Calculated properties

pristine (0001) facet of Ru, ordered monolayer of the phosphonic acid C10H6F17O3P (R-PO(OH)2 → RPO3H* + ½ H2, R = 1H,1H,2H,2H-perfluorodecyl), molecular coverage 2.27 nm⁻², 1 per periodic cell; rev-vdW-DF2 (remark: this kind of calculation missed its lab check; such changes were mostly too negative); work-function modification Δϕ due to the coating: -0.74 eV
bare GaN(10-10), ordered monolayer of the phosphonic acid C18H39O3P (R-PO(OH)2 → RPO3H* + H*, R = octadecyl, H* on a surface anion), 3.04 molecules per nm², 1 per cell; r2SCAN+rVV10 on rev-vdW-DF2 geometries (remark: this kind of calculation missed its lab check; such changes were mostly too negative; protons moved, so the layer isn't quite the equation's product); ΔΦ (vacuum level shift, no band bending): 0.60 eV
pristine (111) facet of Au, ordered monolayer of the alkyne C8H6 (R-C≡CH → RCC* + ½ H2, R = phenyl), molecular coverage 3.43 nm⁻², 1 per periodic cell; rev-vdW-DF2 (remark: this kind of calculation missed its lab check; such changes were mostly too negative; without the herringbone reconstruction); work-function modification Δϕ due to the coating: -1.83 eV
clean TiN(100), ordered monolayer of the amine C10H6F17N (R-NH2 → RNH2*, R = 1H,1H,2H,2H-perfluorodecyl), molecular coverage 2.8 nm⁻², 1 per periodic cell; BEEF-vdW on rev-vdW-DF2 geometries (remark: this kind of calculation missed its lab check; such changes were mostly too negative); work-function modification Δϕ due to the coating: -0.21 eV
pristine (111) facet of Al, ordered monolayer of the phosphonic acid C11H25O3P (R-PO(OH)2 → RPO3H* + ½ H2, R = undecyl), molecular coverage 4.84 nm⁻², 1 per periodic cell; optB88-vdW on rev-vdW-DF2 geometries (remark: this kind of calculation missed its lab check; such changes were mostly too negative; noisy by about 0.05 eV; a thicker slab binds a little more weakly); work-function modification Δϕ due to the coating: -2.00 eV
bare Rh(111), ordered monolayer of the phosphonic acid C6H7O3P (R-PO(OH)2 → RPO3H* + ½ H2, R = phenyl), 3.22 molecules per nm², 1 per cell; BEEF-vdW on rev-vdW-DF2 geometries (remark: this kind of calculation missed its lab check; such changes were mostly too negative); work-function modification Δϕ due to the coating: -1.43 eV
clean β-Ga2O3 (010) surface, ordered monolayer of the sulfonic acid C8H18O3S (R-SO3H → RSO3* + H*, R = octyl, H* on a surface anion), molecular coverage 1.46 nm⁻², 1 per periodic cell; rev-vdW-DF2 (remark: this kind of calculation missed its lab check; such changes were mostly too negative); ΔΦ (vacuum level shift, no band bending): -0.74 eV
pristine (110) facet of Ta, ordered monolayer of the phosphonic acid C4H11O3P (R-PO(OH)2 → RPO3* + H2, R = butyl), molecular coverage 3.72 nm⁻², 2 per periodic cell; optB88-vdW on rev-vdW-DF2 geometries (remark: this kind of calculation missed its lab check; such changes were mostly too negative; noisy by about 0.05 eV); work-function modification Δϕ due to the coating: -2.61 eV
pristine (111) facet of Pt, ordered monolayer of the phosphonic acid C11H25O4P (R-PO(OH)2 → RPO3H* + ½ H2, R = 11-hydroxyundecyl), molecular coverage 4.28 nm⁻², 2 per periodic cell; BEEF-vdW on rev-vdW-DF2 geometries (remark: this kind of calculation missed its lab check; such changes were mostly too negative); work-function modification Δϕ due to the coating: -0.61 eV
bare w-ZnO(10-10), ordered monolayer of the phosphonic acid C12H11O3P (R-PO(OH)2 → RPO3H* + H*, R = biphenyl-4-yl, H* on a surface anion), molecular coverage 2.98 nm⁻², 1 per periodic cell; optB88-vdW on rev-vdW-DF2 geometries (remark: this kind of calculation missed its lab check; such changes were mostly too negative); ΔΦ (vacuum level shift, no band bending): -0.56 eV
pristine (111) facet of Ag, ordered monolayer of the phosphonic acid C4H11O3P (R-PO(OH)2 → RPO3* + H2, R = butyl), molecular coverage 3.97 nm⁻², 2 per periodic cell; optB88-vdW on rev-vdW-DF2 geometries (remark: this kind of calculation missed its lab check; such changes were mostly too negative; noisy by about 0.05 eV); work-function modification Δϕ due to the coating: 0.57 eV